Simulation summary

Calculations on Sn on Hf's site next to Ti on Hf's site in monoclinic HfO2 (P21/c) (charge -1, spin 1/2, about C1 symmetry, nucleus: Hf with 7 O at 2.05 to 2.25 Å, 3.38 Å from the atom with the most spin) with HSE06 yield a net unpaired spin inside the atomic Voronoi polyhedron of 0.003 electrons and a d-orbital spin population in the atom's PAW sphere of 0.002 electrons.
With HSE06, we obtain for the P–Ti complex (P_Si–Ti_Si) in 4H-carborundum (P63mc) (4H polytype, charge 0, spin 1/2, on the quasi-cubic site of Si and the quasi-cubic site of Si, about C1 symmetry, nucleus: Si with 4 C at 1.85 to 1.91 Å, 3.17 Å from the atom with the most spin) a net unpaired spin inside the atomic Voronoi polyhedron of 0.011 electrons, a spin-up minus spin-down s occupation in the atom's PAW sphere of 0.003 electrons, an integrated p spin density inside the atomic PAW sphere of 0.003 electrons and a d-orbital spin population in the atom's PAW sphere of 0.001 electrons.
Calculations on Sn on Si's site next to Te on Si's site in diamond cubic Si (Fd-3m) (charge +1, spin 1/2, about C3v symmetry, nucleus: Sn with 3 Si at 2.51 to 2.52 Å and 1 Te at 2.83 Å, part of the defect, 4.35 Å from the atom with the most spin) with r2SCAN on HSE06 geometries (remark: probably depends on the cell's size) yield a net unpaired spin inside the atomic Voronoi polyhedron of 0.036 electrons.
Calculations on Ag on Hf's site in HfZrO4 (Pc) (polar orthorhombic phase, Hf and Zr in alternate (001) planes, charge 0, spin 1/2, about C1 symmetry, nucleus: Hf with 7 O at 2.09 to 2.25 Å, 3.79 Å from the atom with the most spin) with PBEsol on HSE06 geometries yield a net unpaired spin inside the atomic Voronoi polyhedron of 0.003 electrons.
With DD-PBE0 on HSE06 geometries, we obtain for a Cr dopant on a Zr site in m-zirconium oxide (charge -1, spin 3/2, about C1 symmetry, nucleus: Cr with 6 O at 1.93 to 2.23 Å, part of the defect and with the most spin) a net unpaired spin inside the atomic Voronoi polyhedron of 2.879 electrons.